First-principles data

Formula; Case; Method; Remark; Result
Ca-Zr co-doped wurtzite GaN with 8.33% Ca and 8.33% Zr on the cation sites; (0001) monodomain film, in-plane biaxial strain 0%, a single quasi-random Ga40Ca4Zr4N48 configuration; r²SCAN+rVV10; not checked against measurements; "piezoelectric tensor element e33 1.14 C/m2; piezoelectric tensor element e31 -0.48 C/m2; piezoelectric tensor element e15 -0.33 C/m2; e31,f -0.90 C/m2"
polar orthorhombic (Pca21) ZrO2 with Ca on 3.12% of the cation sites and compensating vacancies on 1.56% of the O sites; (111) film at -2% biaxial strain, one quasi-random Zr31CaO63 cell, single domain, axis 1 the long one and 3 along the polarization as counted from fluorite; LDA; not checked against measurements; "piezoelectric tensor element e33 -2.41 C/m2; piezoelectric tensor element e31 -0.57 C/m2; piezoelectric tensor element e32 -2.03 C/m2; piezoelectric tensor element e15 -0.03 C/m2; piezoelectric tensor element e24 0.77 C/m2"
polar orthorhombic (Pca21) Hf0.5Zr0.5O2 with Y on 6.25% of the cation sites, Ge on 3.12% of the cation sites and compensating vacancies on 1.56% of the O sites; stress-free, one quasi-random Zr15Hf14Y2GeO63 cell, single domain, axis 1 the long one and 3 along the polarization as counted from fluorite; r2SCAN; "not checked against measurements; functionals disagree widely"; piezoelectric tensor element e33 -0.91 C/m2
wurtzite ZnO with Be on 8.33% of the cation sites; (0001) film at -1% biaxial strain, one quasi-random Zn44Be4O48 cell, single domain; r2SCAN; not checked against measurements; "piezoelectric tensor element e33 1.09 C/m2; piezoelectric tensor element e31 -0.70 C/m2; piezoelectric tensor element e15 -0.52 C/m2; e31,f -1.21 C/m2"
wurtzite AlN with 27.1% Sc on the cation sublattice; zero stress, one Al35Sc13N48 special quasirandom structure (SQS), single-domain; r²SCAN+rVV10; -; "piezoelectric tensor element e33 2.24 C/m2; piezoelectric tensor element e31 -0.72 C/m2; piezoelectric tensor element e15 -0.26 C/m2; e31,f -1.94 C/m2"
In,Ta-codoped polar orthorhombic HfO2 (Pca2₁) with 12.5% In and 12.5% Ta on the cation sites; at zero stress, single quasirandom Hf24In4Ta4O64 supercell without domain walls, tensor axes: 1 long axis, 3 along P (P = 0 in fluorite); HSE06; not checked against measurements; "piezoelectric tensor element e33 -1.60 C/m2; piezoelectric tensor element e31 -2.86 C/m2; piezoelectric tensor element e32 -1.60 C/m2; piezoelectric tensor element e15 -0.48 C/m2; piezoelectric tensor element e24 0.47 C/m2"
wz-Al0.75Sc0.25N alloyed with As at an anion fraction of 2.08%; zero stress, one Al36Sc12N47As special quasirandom structure (SQS), single-domain; PBEsol; not checked against measurements; "piezoelectric tensor element e33 2.27 C/m2; piezoelectric tensor element e31 -0.70 C/m2; piezoelectric tensor element e15 -0.27 C/m2; e31,f -1.92 C/m2"
Sr-doped polar orthorhombic ZrO2 (Pca2₁) with Sr on 3.12% of cation sites and charge-compensating vacancies on 1.56% of O sites; film orientation (111), biaxial strain +2%, alloy model: one Zr31SrO63 SQS, domain state: single, tensor axes: 1 = long axis, 3 = P direction from the fluorite reference; LDA; not checked against measurements; "piezoelectric tensor element e33 -1.44 C/m2; piezoelectric tensor element e31 -1.18 C/m2; piezoelectric tensor element e32 -1.84 C/m2; piezoelectric tensor element e15 -0.21 C/m2; piezoelectric tensor element e24 0.79 C/m2"
wurtzite-type AlN containing Hf at 18.8% of cation sites and charge-balancing cation vacancies at 6.25% of cation sites; zero stress, one Al36Hf9N48 special quasirandom structure (SQS), single-domain; r²SCAN+rVV10; not checked against measurements; "piezoelectric tensor element e33 2.90 C/m2; piezoelectric tensor element e31 -0.49 C/m2; piezoelectric tensor element e15 -0.30 C/m2; e31,f -1.89 C/m2"
wurtzite ZnO; (0001) film at -1% biaxial strain, single domain; PBEsol; not checked against measurements; "piezoelectric tensor element e33 1.13 C/m2; piezoelectric tensor element e31 -0.73 C/m2; piezoelectric tensor element e15 -0.54 C/m2; e31,f -1.28 C/m2"
wurtzite GaN with Mg on 16.7% of the cation sites and Ti on 16.7% of the cation sites; (0001) film at -2% biaxial strain, one quasi-random Ga32Mg8Ti8N48 cell, single domain; PBEsol; not checked against measurements; "piezoelectric tensor element e33 0.72 C/m2; piezoelectric tensor element e31 -0.59 C/m2; piezoelectric tensor element e15 -0.35 C/m2; e31,f -0.85 C/m2"
wurtzite Ga0.75Sc0.25N with In on 2.08% of the cation sites; stress-free, one quasi-random Ga35Sc12InN48 cell, single domain; LDA; not checked against measurements; "piezoelectric tensor element e33 1.57 C/m2; piezoelectric tensor element e31 -0.55 C/m2; piezoelectric tensor element e15 -0.30 C/m2; e31,f -1.28 C/m2"
Mg-V co-doped wurtzite AlN with 16.7% Mg and 8.33% V on the cation sites; zero stress, one Al36Mg8V4N48 special quasirandom structure (SQS), single-domain; HSE06; not checked against measurements; "piezoelectric tensor element e33 1.57 C/m2; piezoelectric tensor element e31 -0.52 C/m2; piezoelectric tensor element e15 -0.24 C/m2; e31,f -1.10 C/m2"
silicon-doped Pca2_1 HfO2 (6.25% of cation sites) with the dopants filling neighbouring cation planes perpendicular to the polar c axis successively; σ = 0, Hf30Si2O64 simulation cell, monodomain, direction 1 = longest axis, direction 3 = +P defined from the fluorite structure; LDA; not checked against measurements; "piezoelectric tensor element e33 -1.36 C/m2; piezoelectric tensor element e31 -1.59 C/m2; piezoelectric tensor element e32 -1.26 C/m2; piezoelectric tensor element e15 -0.23 C/m2; piezoelectric tensor element e24 0.67 C/m2"
wurtzite AlN with 16.7% B on the cation sublattice; (0001) monodomain film, in-plane biaxial strain +3%, a single quasi-random Al40B8N48 configuration; r²SCAN+rVV10; not checked against measurements; "piezoelectric tensor element e33 2.21 C/m2; piezoelectric tensor element e31 -0.19 C/m2; piezoelectric tensor element e15 0.05 C/m2; e31,f -0.94 C/m2"
polar o-phase Hf0.5Zr0.5O2 (Pca2_1) doped with Sc on 6.25% of cation sites, with 1.56% of the O sites vacant for charge compensation and a further 1.56% vacant uncompensated; at zero stress, single quasirandom Hf15Zr15Sc2O62 supercell without domain walls, tensor axes: 1 long axis, 3 along P (P = 0 in fluorite); r2SCAN; not checked against measurements; "piezoelectric tensor element e33 -1.35 C/m2; piezoelectric tensor element e31 -1.61 C/m2; piezoelectric tensor element e32 -1.51 C/m2; piezoelectric tensor element e15 -0.26 C/m2; piezoelectric tensor element e24 0.60 C/m2"